r²SCAN+rVV10 predicts that an MFM capacitor at 0 V (ferroelectric: Pca21 Hf0.5Zr0.5O2 (001), both electrodes: Si-terminated CoSi2 (001)) (8 cation planes thick, ordered alloy, fluorite-type CoSi2 strained to fit the film, abrupt single-domain model, polarization counted from cubic fluorite, with 1/2 N added for each outermost cation at its top interface, polarized toward the top interface, at the interface that the polarization points toward) (remark: not checked against measurements; the electrode is strained by up to 5.1%; the film reconstructed here) has a surface density of contacts between the film's O and the electrode's Si of 7.6 per nm², a minimum O(film)–Si(electrode) interatomic distance d_min of 1.68 Å, an average O–Si contact length (O in the film, Si in the electrode) of 1.68 Å, a surface density of contacts between the film's N and the electrode's Si of 3.8 per nm², a minimum N(film)–Si(electrode) interatomic distance d_min of 1.76 Å and an average N–Si contact length (N in the film, Si in the electrode) of 1.76 Å.